Bi4GeTe7 (P-3m1) | HSE06 with spin-orbit coupling | SOC-induced band gap narrowing (HSE06): 0.95 eV
tristrontium aluminate (I4/mmm) | DD-r2SCANH with spin-orbit coupling | DD-r²SCANH direct–fundamental gap difference E_g,dir − E_g: 0.17 eV